DFT results

DFT (r2SCAN) predicts that V12Ge3Sb (space group Pmmm) has a saturation magnetisation μ_0M_s of 0.047 T and a P(E_F) of -13 %.
r²SCAN+U predicts that Ba2CoRhO6 (space group I4/mmm) has a saturation magnetisation μ_0M_s of 0.54 T and a P(E_F) of -100 %.
r²SCAN+rVV10 gives BaAmCl6 (space group R-3, #148) a saturation magnetisation μ_0M_s of 0.23 T.
DFT (r2SCAN) predicts that Ni2Cu7 (space group P-31m, #162) has a saturation magnetisation μ_0M_s of 0.022 T and a P(E_F) of -14 %.